Calculated properties

LuAuGe (P63mc), under uniaxial strain of -1% in the [0001] direction by DFT (PBE) => mean transverse normal strain 0.206 %
CaLa2FeO6 (R-3), under uniaxial strain of +1% in the [0001] direction by DFT (PBEsol) => mean transverse normal strain -0.278 %
MgSiO3 (R32), -2.4% uniaxial strain along [1-100] by DFT (PBE) => mean transverse normal strain 0.631 %
Ba2TiSnO6 (P4/mmm), under uniaxial strain of +2.4% in the [001] direction by DFT (PBE) => mean transverse normal strain -0.589 %
CuMnSb (I-4m2), under uniaxial strain of -1% in the [001] direction by DFT (PBEsol) => mean transverse normal strain 0.369 %
Mn3Fe3Ni4 (P4/mmm), under uniaxial strain of +2.4% in the [110] direction by DFT (PBEsol) (remark: doubtful) => mean transverse normal strain -0.813 %
ScLaBiFeO6 (R3), under uniaxial strain of -0.75% in the [0001] direction by r2SCAN meta-GGA (remark: not the ground state) => mean transverse normal strain 0.145 %
Ti2NbN3 (P-3m1), under uniaxial strain of +1.5% in the [0001] direction by DFT (PBE) => mean transverse normal strain -0.459 %
MnPdTe2 (P-3m1), under uniaxial strain of -0.5% in the [0001] direction by DFT (PBEsol) => mean transverse normal strain 0.205 %
La2CuAl (P4/mmm), under uniaxial strain of -0.5% in the [001] direction by DFT (PBE) => mean transverse normal strain 0.184 %
CuAu-type InGaAs2, under uniaxial strain of -1.5% in the [110] direction by DFT (PBE) => mean transverse normal strain 0.510 %
KCdSb (P4/nmm), +1.5% uniaxial strain along [110] by r2SCAN meta-GGA => mean transverse normal strain -0.416 %
NbMoS3Se (P3m1), under uniaxial strain of +1% in the [1-100] direction by PBE+D3(BJ) => mean transverse normal strain -0.190 %
GaInAsSb (R3m), under uniaxial strain of +3% in the [0001] direction by DFT-LDA => mean transverse normal strain -0.594 %
PdAuSn2 (P-3m1), under uniaxial strain of -1% in the [0001] direction by DFT (PBEsol) => mean transverse normal strain 0.372 %
chalcopyrite magnesium silicon nitride, under uniaxial strain of -0.75% in the [110] direction by DFT (PBE) => mean transverse normal strain 0.267 %
Pb2RuTaO6 (P4/mmm), under uniaxial strain of -1% in the [001] direction by DFT (PBEsol) => mean transverse normal strain 0.210 %
Si5Ge3Sn2 (R3m), under uniaxial strain of -1.2% in the [0001] direction by r2SCAN meta-GGA => mean transverse normal strain 0.216 %
β-sodium disulfide (P63/mmc), under uniaxial strain of -0.5% in the [0001] direction by DFT (PBE) => mean transverse normal strain 0.061 %
Sn3Si7 (I-4m2), under uniaxial strain of +0.75% in the [001] direction by r2SCAN meta-GGA => mean transverse normal strain -0.211 %
NiAg3 (P4/mmm), under uniaxial strain of -1% in the [110] direction by DFT (PBEsol) => mean transverse normal strain 0.427 %
ZrVN2 (P4/mmm), under uniaxial strain of +0.75% in the [110] direction by DFT (PBEsol) => mean transverse normal strain -0.122 %
SnGe (R-3m), under uniaxial strain of +0.75% in the [11-20] direction by DFT (PBE) => mean transverse normal strain -0.188 %
β-Zr2N2S, under uniaxial strain of -3% in the [1-100] direction by DFT-LDA => mean transverse normal strain 1.071 %
2H-SnS2 (P-3m1), +1% uniaxial strain along [1-100] by PBE+D3(BJ) => mean transverse normal strain -0.277 %
Sn2Si5Ge (P3m1), -1% uniaxial strain along [11-20] by r2SCAN meta-GGA => mean transverse normal strain 0.201 %
Pd2SiGe (P21), under uniaxial strain of -3% in the [010] direction by DFT (PBE) => mean transverse normal strain 1.921 %
RuNiAl2 (P4/mmm), under uniaxial strain of -0.8% in the [001] direction by DFT (PBE) => mean transverse normal strain 0.224 %
FePtNi2 (P-6m2), under uniaxial strain of -1.2% in the [1-100] direction by DFT (PBE) => mean transverse normal strain 0.363 %
zinc(II) oxide (ZnO), under uniaxial strain of -1% in the [0001] direction by DFT (PBE) => mean transverse normal strain 0.320 %
Sn3N4 (P31c), +1.2% uniaxial strain along [1-100] by DFT (PBEsol) => mean transverse normal strain -0.395 %
NiAgCu2 (R3m), +1% uniaxial strain along [0001] by DFT (PBE) => mean transverse normal strain -0.263 %